Simulation summary

Formula & Symmetry & Method & Result \\
\hline
Ga$_{4}$BSb$_{5}$ & #82 & PET-MAD-S 1.6 (machine-learned potential) & G$_{VRH}$ 38.25 GPa; E$_{Hill}$ 93.85 GPa; C$_{11}$ 99.82 GPa; C$_{12}$ 31.51 GPa; C$_{13}$ 39.56 GPa; C$_{33}$ 94.17 GPa \\
Cd$_{3}$Pt$_{4}$Cu & #139 & PET-OMAD-S (machine-learned potential) & G$_{VRH}$ 52.08 GPa; E$_{Hill}$ 141.6 GPa; C$_{11}$ 218.9 GPa; C$_{12}$ 130.5 GPa; C$_{13}$ 150.3 GPa; C$_{33}$ 215.7 GPa \\
Ba$_{3}$BeN$_{2}$O & #123 & SevenNet-0 (machine-learned potential) & G$_{VRH}$ 15.55 GPa; E$_{Hill}$ 43.14 GPa; C$_{11}$ 93.35 GPa; C$_{12}$ 43.53 GPa; C$_{13}$ 49.07 GPa; C$_{33}$ 106.3 GPa \\
Cs5RbAu4I2 & C2/m & PBEsol & G$_{VRH}$ 4.44 GPa; E$_{Hill}$ 11.58 GPa; Γ-point frequency of the computational cell's topmost phonon branch 91.03 cm^-1; energy of mixing ΔE$_{mix}$ (reference states: Cs$_{3}$Au$_{2}$I and Rb$_{3}$Au$_{2}$I, both in space group Immm) -0.413 meV per atom; Poisson's ratio (Hill) 0.304; longitudinal sound speed in the polycrystalline material 1.744 km/s \\